DFT results

Task: estimate the r2SCAN+U result for VCrNaCl6 (space group P-31c).
Answer: electron density of states mass 13 m_e, effective density of conduction states at 300 K 1.2e+21 per cm³, distance to the next conduction band of its spin 0.00 eV, distance to the conduction bottom of the other spin 1.40 eV, hole mass 32 m_e and hole density of states mass 21 m_e

Task: estimate the r2SCAN result for Bi2Sr2O2Se3 (space group C2/m).
Answer: electron density of states mass 0.80 m_e, effective density of conduction states at 300 K 1.8e+19 per cm³, distance to the next conduction band 0.71 eV, hole mass 0.46 m_e, hole density of states mass 0.61 m_e and effective density of valence states at 300 K 1.2e+19 per cm³

Q: What does r2SCAN+U give for cesium tetrafluoromanganate(II) (space group I4/mmm)?
A: The electron density of states mass is 0.45 m_e, the effective density of conduction states at 300 K is 7.5e+18 per cm³, the distance to the next conduction band of its spin is 0.82 eV, the hole mass is 34 m_e, the hole density of states mass is 19 m_e and the effective density of valence states at 300 K is 2e+21 per cm³.

Q: What does r2SCAN+U give for Co3Cu2O8 (space group P-1)?
A: The electron density of states mass is 3.2 m_e, the effective density of conduction states at 300 K is 1.4e+20 per cm³, the distance to the next conduction band of its spin is 0.34 eV, the hole mass is 1.9 m_e, the hole density of states mass is 2.8 m_e and the effective density of valence states at 300 K is 1.2e+20 per cm³.

Q: What does r2SCAN give for Rb2ZnGe (space group Cmcm)?
A: The electron density of states mass is 0.63 m_e, the effective density of conduction states at 300 K is 1.3e+19 per cm³, the distance to the next conduction band is 0.00 eV, the hole mass is 1.5 m_e, the hole density of states mass is 1.8 m_e and the effective density of valence states at 300 K is 6.2e+19 per cm³.

Task: estimate the r2SCAN result for Na5PS4F2 (space group Amm2).
Answer: electron density of states mass 2.0 m_e, effective density of conduction states at 300 K 7.1e+19 per cm³, distance to the next conduction band 1.14 eV, hole mass 2.0 m_e, hole density of states mass 3.2 m_e and effective density of valence states at 300 K 1.4e+20 per cm³

Task: estimate the r2SCAN+rVV10 result for Pb2NaRbAs2 (space group P3m1).
Answer: electron density of states mass 0.41 m_e, effective density of conduction states at 300 K 6.6e+18 per cm³, distance to the next conduction band 0.52 eV, hole mass 0.41 m_e, hole density of states mass 1.4 m_e and effective density of valence states at 300 K 4.3e+19 per cm³

Task: estimate the r2SCAN result for Ru4BiY3O14 (space group R-3m).
Answer: electron density of states mass 2.4 m_e, effective density of conduction states at 300 K 9.3e+19 per cm³, distance to the next conduction band of its spin 0.08 eV, hole mass 4.2 m_e, hole density of states mass 3.6 m_e and effective density of valence states at 300 K 1.7e+20 per cm³

Task: estimate the r2SCAN+U result for cerium oxyfluoride (space group P4/nmm).
Answer: electron density of states mass 9.7 m_e, effective density of conduction states at 300 K 7.6e+20 per cm³, distance to the next conduction band of its spin 0.00 eV, distance to the conduction bottom of the other spin 0.44 eV, hole mass 21 m_e and hole density of states mass 11 m_e

Task: estimate the r2SCAN result for PtRb2F8 (space group C2/m).
Answer: electron density of states mass 29 m_e, effective density of conduction states at 300 K 3.8e+21 per cm³, distance to the next conduction band of its spin 2.12 eV, hole density of states mass 23 m_e, effective density of valence states at 300 K 2.7e+21 per cm³ and distance to the next valence band of its spin 0.00 eV

Q: What does r2SCAN give for Pu2BiNa3S6 (space group C2/m)?
A: The electron density of states mass is 11 m_e, the effective density of conduction states at 300 K is 8.9e+20 per cm³, the distance to the next conduction band of its spin is 0.00 eV, the hole density of states mass is 21 m_e, the effective density of valence states at 300 K is 2.5e+21 per cm³ and the distance to the next valence band of its spin is 0.00 eV.

Task: estimate the r2SCAN result for AlPdZrLi (space group F-43m).
Answer: electron density of states mass 2.8 m_e, effective density of conduction states at 300 K 1.2e+20 per cm³, distance to the next conduction band 0.79 eV, hole mass 0.88 m_e, hole density of states mass 4.7 m_e and effective density of valence states at 300 K 2.6e+20 per cm³

Task: estimate the r2SCAN+rVV10 result for CsCl-type thallium iodide (space group Pm-3m).
Answer: electron density of states mass 0.84 m_e, effective density of conduction states at 300 K 1.9e+19 per cm³, distance to the next conduction band 0.00 eV, hole mass 0.57 m_e, hole density of states mass 3.4 m_e and effective density of valence states at 300 K 1.6e+20 per cm³

Q: What does r2SCAN+rVV10 give for C10H8Cl2HgN2S2 (space group C2/c)?
A: The electron density of states mass is 9.6 m_e, the effective density of conduction states at 300 K is 7.5e+20 per cm³, the distance to the next conduction band is 0.00 eV, the hole mass is 7.4 m_e, the hole density of states mass is 9.7 m_e and the effective density of valence states at 300 K is 7.6e+20 per cm³.

Task: estimate the r2SCAN result for Li3Ce3NpS8 (space group R-3m).
Answer: electron density of states mass 6.6 m_e, effective density of conduction states at 300 K 4.3e+20 per cm³, distance to the next conduction band of its spin 0.02 eV, distance to the conduction bottom of the other spin 0.74 eV, hole density of states mass 22 m_e and effective density of valence states at 300 K 2.5e+21 per cm³

Task: estimate the r2SCAN result for Sr2N2Br (space group C2/c).
Answer: electron density of states mass 2.5 m_e, effective density of conduction states at 300 K 1e+20 per cm³, distance to the next conduction band of its spin 0.06 eV, hole mass 4.5 m_e, hole density of states mass 5.9 m_e and effective density of valence states at 300 K 3.6e+20 per cm³

Task: estimate the r2SCAN+rVV10 result for LaAgMgTe3 (space group P21/m).
Answer: electron density of states mass 0.62 m_e, effective density of conduction states at 300 K 1.2e+19 per cm³, distance to the next conduction band 0.39 eV, hole mass 0.65 m_e, hole density of states mass 0.78 m_e and effective density of valence states at 300 K 1.7e+19 per cm³

Q: What does r2SCAN give for BaRe2O8·H2O (space group P-1)?
A: The electron density of states mass is 12 m_e, the effective density of conduction states at 300 K is 9.8e+20 per cm³, the distance to the next conduction band is 0.00 eV, the hole mass is 7.4 m_e, the hole density of states mass is 6.6 m_e and the effective density of valence states at 300 K is 4.3e+20 per cm³.

Q: What does r2SCAN give for BiPaO4 (space group I41/amd)?
A: The electron density of states mass is 10 m_e, the effective density of conduction states at 300 K is 8e+20 per cm³, the distance to the next conduction band is 0.00 eV, the hole mass is 0.98 m_e, the hole density of states mass is 3.4 m_e and the effective density of valence states at 300 K is 1.6e+20 per cm³.

Task: estimate the r2SCAN result for zinc succinate (space group C2/c).
Answer: electron density of states mass 7.0 m_e, effective density of conduction states at 300 K 4.6e+20 per cm³, distance to the next conduction band 0.00 eV, hole mass 15 m_e, hole density of states mass 13 m_e and effective density of valence states at 300 K 1.2e+21 per cm³

Task: estimate the r2SCAN+rVV10 result for AgBa2Sb (space group Fm-3m).
Answer: electron density of states mass 0.99 m_e, effective density of conduction states at 300 K 2.5e+19 per cm³, distance to the next conduction band 0.47 eV, hole mass 0.24 m_e, hole density of states mass 1.1 m_e and effective density of valence states at 300 K 3e+19 per cm³

Q: What does r2SCAN+rVV10 give for NpLi2K2Se4 (space group C2/m)?
A: The electron density of states mass is 11 m_e, the effective density of conduction states at 300 K is 9.1e+20 per cm³, the distance to the next conduction band of its spin is 0.01 eV, the hole mass is 1.9 m_e, the hole density of states mass is 2.0 m_e and the effective density of valence states at 300 K is 7.2e+19 per cm³.

Task: estimate the r2SCAN result for In4ScLiS8 (space group R3m).
Answer: electron density of states mass 0.18 m_e, effective density of conduction states at 300 K 2e+18 per cm³, distance to the next conduction band 0.62 eV, hole mass 1.8 m_e, hole density of states mass 2.9 m_e and effective density of valence states at 300 K 1.2e+20 per cm³

Task: estimate the r2SCAN+rVV10 result for AgGaPoSe (space group I212121).
Answer: electron density of states mass 0.043 m_e, effective density of conduction states at 300 K 2.2e+17 per cm³, distance to the next conduction band 1.86 eV, hole mass 0.67 m_e, hole density of states mass 1.6 m_e and effective density of valence states at 300 K 5e+19 per cm³

Q: What does r2SCAN+U give for TaMn2Sr3O9 (space group P-3m1)?
A: The electron density of states mass is 2.8 m_e, the effective density of conduction states at 300 K is 1.2e+20 per cm³, the distance to the next conduction band of its spin is 0.15 eV, the hole mass is 0.46 m_e, the hole density of states mass is 1.3 m_e and the effective density of valence states at 300 K is 3.8e+19 per cm³.

Task: estimate the r2SCAN result for MnNa4Ge2Se6 (space group C2).
Answer: electron density of states mass 1.4 m_e, effective density of conduction states at 300 K 4.1e+19 per cm³, distance to the next conduction band of its spin 0.26 eV, hole mass 5.8 m_e, hole density of states mass 6.4 m_e and effective density of valence states at 300 K 4.1e+20 per cm³

Task: estimate the r2SCAN+rVV10 result for CuLuSrTe3 (space group Cmcm).
Answer: electron density of states mass 0.59 m_e, effective density of conduction states at 300 K 1.1e+19 per cm³, distance to the next conduction band 0.35 eV, hole mass 0.51 m_e, hole density of states mass 0.64 m_e and effective density of valence states at 300 K 1.3e+19 per cm³

Q: What does r2SCAN+rVV10 give for C9H6OS (space group Pc)?
A: The electron density of states mass is 6.5 m_e, the effective density of conduction states at 300 K is 4.1e+20 per cm³, the distance to the next conduction band is 0.00 eV, the hole mass is 4.9 m_e, the hole density of states mass is 3.9 m_e and the effective density of valence states at 300 K is 1.9e+20 per cm³.

Q: What does r2SCAN+rVV10 give for C8H22MnSi2 (space group P-1)?
A: The electron density of states mass is 6.2 m_e, the effective density of conduction states at 300 K is 3.9e+20 per cm³, the distance to the next conduction band of its spin is 0.08 eV, the hole mass is 13 m_e, the hole density of states mass is 8.9 m_e and the effective density of valence states at 300 K is 6.6e+20 per cm³.

Q: What does r2SCAN+rVV10 give for Ni3P2Se8 (space group P-3m1)?
A: The electron density of states mass is 0.55 m_e, the effective density of conduction states at 300 K is 1e+19 per cm³, the distance to the next conduction band is 0.88 eV, the hole mass is 1.8 m_e, the hole density of states mass is 3.9 m_e and the effective density of valence states at 300 K is 1.9e+20 per cm³.

Q: What does r2SCAN+rVV10 give for TlNa2CsCl6 (space group R3)?
A: The electron density of states mass is 1.3 m_e, the effective density of conduction states at 300 K is 3.9e+19 per cm³, the distance to the next conduction band is 3.80 eV, the hole mass is 5.5 m_e, the hole density of states mass is 14 m_e and the effective density of valence states at 300 K is 1.3e+21 per cm³.

Task: estimate the r2SCAN result for Cr2MnSe2S2 (space group F-43m).
Answer: electron density of states mass 0.70 m_e, effective density of conduction states at 300 K 1.5e+19 per cm³, distance to the next conduction band of its spin 0.11 eV, distance to the conduction bottom of the other spin 0.56 eV, hole mass 3.7 m_e and hole density of states mass 6.4 m_e